Simulation summary

When an O atom occupying a N lattice site (O_N) (next to 3 Hf and 3 Nb) in Hf2Zr2NbN5 in No. 160 (substituted fraction x = 1/20) is calculated with PBEsol (remark: doubtful: it includes the strain energy of another functional's geometry), the energy of substitution is -0.9 eV.
When a 2D form of Ga2TeSe in No. 8 (2 monolayers) is calculated with PET-OMat-S+D3(BJ) (machine-learned potential), the energy of cleavage is 0.3 J m⁻².
When Ti2SnO6 in No. 21 is calculated with r2SCAN, the electron effective mass m* is 1.44 m₀.
When KAg3H2N2 in No. 160 is calculated with r2SCAN (remark: doubtful: it includes the strain energy of another functional's geometry), the energy relative to the composition-weighted average of K2HN and Ag2HN in their R3m forms is 130.6 meV atom⁻¹.
When a (010) slab of TaMo (parent-cubic {110} orientation, with a thickness of about 14 Å) is calculated with BLYP, the density of states within about 0.2 eV of the Fermi energy is 0.767 states/eV per atom.
We ran PBEsol on Pb substituting for Cd in LiCdC12 in P6/mmm (1 in 4) and found that its energy of substitution is 1.5 eV.
When a neutral Zn-on-Zr antisite defect (Zn_Zr) in MgCu2-type ZrZn2 (in the zirconium-rich limit, using a cell of 24 atoms) is calculated with PET-MAD-S 1.6 (machine-learned potential), the formation energy is 1.2 eV.
We ran PBE+D3(BJ) on a 2D form of Bi2Sb2Se3Te3 in No. 8 (number of layers: 1) and found that its energy of cleavage is 0.4 J m⁻².